First-principles data

crystal  symmetry  system  method  remark  result
Mg2AlTaO6  R3  temperature: 300  Boltzmann equation in the hybrid HSE06  -  average lattice thermal conductivity at 300 K (HSE06) 7.6 W m-1 K-1; lattice contribution to the thermal conductivity at 300 K, minimized over direction (Boltzmann equation, HSE06 hybrid functional) 6.95 W m-1 K-1; HSE06 Boltzmann-transport lattice thermal conductivity anisotropy (highest/lowest direction) at 300 K 1.15; average fractional linewidth Γ/ω at T = 300 K from the HSE06 phonon BTE 1.83 %; coherence fraction κC/κL at 300 K (HSE06, BTE) 5.00 %
Ta4Cu2O11  C2/c  temperature: 300  Boltzmann equation in the hybrid HSE06  -  average lattice thermal conductivity at 300 K (HSE06) 2.58 W m-1 K-1; mean relative phonon linewidth at 300 K (HSE06) 3.0 %; coherence fraction κC/κL at 300 K (HSE06, BTE) 25.24 %
cristobalite-type BAsO4  -  temperature: 300  Boltzmann equation in the hybrid HSE06  -  average lattice thermal conductivity at 300 K (HSE06) 41.8 W m-1 K-1; lattice contribution to the thermal conductivity at 300 K, minimized over direction (Boltzmann equation, HSE06 hybrid functional) 35.18 W m-1 K-1; HSE06 Boltzmann-transport lattice thermal conductivity anisotropy (highest/lowest direction) at 300 K 1.28; average fractional linewidth Γ/ω at T = 300 K from the HSE06 phonon BTE 0.76 %; coherence fraction κC/κL at 300 K (HSE06, BTE) 0.25 %
KNiO2  P-1  temperature: 300  Boltzmann equation in the hybrid HSE06  without scattering by spins  average lattice thermal conductivity at 300 K (HSE06) 4.97 W m-1 K-1; lattice contribution to the thermal conductivity at 300 K, minimized over direction (Boltzmann equation, HSE06 hybrid functional) 1.53 W m-1 K-1; HSE06 Boltzmann-transport lattice thermal conductivity anisotropy (highest/lowest direction) at 300 K 7.07